Computed values

r2SCAN+rVV10 run on Sn2CaP2(0001) (space group P6_3/mmc) finished: surface energy = 0.09 J/m²